Compound  Space group  Functional  Volume per atom [A^3/atom]
Ba$_3$Cr$_2$S$_6$  R$\bar{3}$c  DFT (r2SCAN)  24